With RPA@r2SCAN, we obtain for trigonal AlAsSiS [P3m1, No. 156] an E_f of -0.65 eV/atom.